DFT results

| formula | system | method | remark | Bader atomic charge at a single O site (distance to defect centre: 2.8 Å) [e] | Bader atomic charge at a single Si site (distance to defect centre: 2.9 Å) [e] | Bader atomic charge at a single O site (distance to defect centre: 3.1 Å) [e] | Bader atomic charge at a single O site (distance to defect centre: 3.2 Å) [e] | Bader atomic charge at a single O site (distance to defect centre: 3.3 Å) [e] | Bader atomic charge at a single O site (distance to defect centre: 3.4 Å) [e] |
|---|---|---|---|---|---|---|---|---|---|
| α-quartz silica | oxygen divacancy, charge state 0 | DFT (r2SCAN) | the vacancy's electrons may be shared out unevenly | -1.62 | 2.42 | -1.62 | -1.62 | -1.62 | -1.62 |